Crystal	Symmetry	Case	Theory	Remark	Result
InSc2YN4	P4mm	+2.25% (001) biaxial strain	GGA-PBEsol	-	strain-induced change in total energy 12.47 meV per atom; direction-averaged in-plane stress σip (positive for tension) 7.077 GPa
CsHO	Cmc21	-3% (001) biaxial strain	LDA	-	strain-induced change in total energy 4.828 meV per atom; direction-averaged in-plane stress σip (positive for tension) -1.625 GPa
InCu2Rh	P4/mmm	+2.4% [001] uniaxial strain	SevenNet-l3i5 (machine-learned potential)	-	strain-induced change in total energy 1.727 meV per atom; σ_uniaxial (tensile > 0) 1.614 GPa
rutile SnO2	-	-0.75% (100) biaxial strain	PBEsol+D3(BJ)-ATM+SOC	-	strain-induced change in total energy 1.080 meV per atom; direction-averaged in-plane stress σip (positive for tension) -1.906 GPa
Mg5S4Te	I-4m2	+1% biaxial strain in the (001) plane	LDA	-	strain-induced change in total energy 0.473 meV per atom; direction-averaged in-plane stress σip (positive for tension) 0.410 GPa
ZrSr6O8	Fm-3m	+4.5% [111] uniaxial strain	GGA-PBEsol	-	strain-induced change in total energy 15.14 meV per atom; σ_uniaxial (tensile > 0) 6.441 GPa
LiSb3O4Cl2	Amm2	+3% (100) biaxial strain	GGA-PBEsol	-	strain-induced change in total energy 11.25 meV per atom; direction-averaged in-plane stress σip (positive for tension) 3.394 GPa
Al2GaInP4	P-42m	uniaxial [001] strain of +2.4%, laterally clamped	GFN1-xTB (tight binding)	-	strain-induced change in total energy 3.940 meV per atom; σ_uniaxial (tensile > 0) 2.297 GPa
AgIn2PSe2	I-4m2	+1% biaxial strain in the (001) plane, other dimensions held	PET-MAD-S 1.6 (machine-learned potential)	-	strain-induced change in total energy 1.842 meV per atom; direction-averaged in-plane stress σip (positive for tension) 1.063 GPa
orthorhombic SnS	Pnma	biaxially strained by +2.4% in the (010) plane, cell otherwise fixed	GGA-PBEsol	doubtful: it relaxed to a cell whose proportions differ from the given one's by over 8%	strain-induced change in total energy 5.961 meV per atom; direction-averaged in-plane stress σip (positive for tension) 1.542 GPa
ordered AlAs0.8Sb0.2	I-4	+1.6% [001] uniaxial strain	r²SCAN	-	strain-induced change in total energy 1.489 meV per atom; σ_uniaxial (tensile > 0) 1.263 GPa
beta-AlNi	-	uniaxial [110] strain of +2%, laterally clamped	EAM (force field)	-	strain-induced change in total energy 3.860 meV per atom; σ_uniaxial (tensile > 0) 5.314 GPa
LaLi2AgP2	P-3m1	-3% [0001] uniaxial strain	r²SCAN	-	strain-induced change in total energy 6.335 meV per atom; σ_uniaxial (tensile > 0) -3.732 GPa
Li3N	Pm-3m	+2% uniaxial strain along [001], other dimensions held	WC	-	strain-induced change in total energy 1.925 meV per atom; σ_uniaxial (tensile > 0) 2.050 GPa
AlGaB2N4	Pm	biaxially strained by +3% in the (010) plane, cell otherwise fixed	PET-OMat-S (machine-learned potential)	-	strain-induced change in total energy 29.79 meV per atom; direction-averaged in-plane stress σip (positive for tension) 17.86 GPa
C15 Cr2Ti	-	[001]–[110] shear strain: +3.38%	PET-OMat-S (machine-learned potential)	-	strain-induced change in total energy 3.288 meV per atom; shearing stress (τ) 2.397 GPa
Al4GaN2P3	I-4m2	-3.6% (001) biaxial strain	r²SCAN	-	strain-induced change in total energy 24.12 meV per atom; direction-averaged in-plane stress σip (positive for tension) -6.996 GPa
ZnBeGe2As4	I-4	+1% [110] uniaxial strain	GGA-PBEsol	-	strain-induced change in total energy 0.765 meV per atom; σ_uniaxial (tensile > 0) 1.163 GPa
Bi2Te2O7	C2/m	uniaxial [100] strain of +2%, laterally clamped	GGA-PBEsol	-	strain-induced change in total energy 2.990 meV per atom; σ_uniaxial (tensile > 0) 2.879 GPa
rock-salt InSe	-	+1.5% (001) biaxial strain	vdW-DF3-opt2	doubtful: the k-mesh, or the interpolation on it, may be too coarse	strain-induced change in total energy 3.312 meV per atom; direction-averaged in-plane stress σip (positive for tension) 0.971 GPa
CuRuZr4	Cmmm	biaxially strained by +1% in the (100) plane, cell otherwise fixed	PET-OMAD-S (machine-learned potential)	-	strain-induced change in total energy 3.145 meV per atom; direction-averaged in-plane stress σip (positive for tension) 2.611 GPa
GaIn3SeS3	Pm	-3% (001) biaxial strain	PET-OMat-S (machine-learned potential)	-	strain-induced change in total energy 5.502 meV per atom; direction-averaged in-plane stress σip (positive for tension) -1.087 GPa
ScK2CsP2O8	P-3m1	-2.4% [11-20] uniaxial strain	PET-OMAD-S (machine-learned potential)	-	strain-induced change in total energy 3.565 meV per atom; σ_uniaxial (tensile > 0) -3.109 GPa
In2TlRbCl4	P2/m	+1.2% (010) biaxial strain	r²SCAN	-	strain-induced change in total energy 0.763 meV per atom; direction-averaged in-plane stress σip (positive for tension) 0.299 GPa